DFT results

| Crystal | Symmetry | Method | Remark | Formation energy from the elements [eV/atom] |
|---|---|---|---|---|
| ordered In₀.₂Ga₀.₈Sb | Imm2 | HSE06 | doubtful: it includes the strain energy of another functional's geometry | -0.2 |
| K3Cu3As2 | R-3m | HSE06 | - | -0.4 |